DFT results

| formula | symmetry | case | method | remark | result |
|---|---|---|---|---|---|
| Co2NiAg | P4mm, no. 99 | (110)-oriented surface, slab thickness = 7.3 Å | AM05 | - | net spin moment 1.0 μB/atom |
| RuIr | I41/amd, no. 141 | (110)-oriented surface, slab thickness = 9.4 Å | r2SCAN meta-GGA | - | density of states within about 0.2 eV of the Fermi energy 1.242 states/eV per atom |
| Mg2Ga2S2Se3 | - | Cl dopant on a S site in a sheet, 25% Cl substitution | DFT (PBEsol) | doubtful: the k-mesh, or the interpolation on it, may be too coarse | work function 4.1 eV |
| Pt4Pd3Sb | C2/m | - | MS-B86bl | - | density of states within about 0.4 eV of the Fermi energy 0.996 states/eV per atom |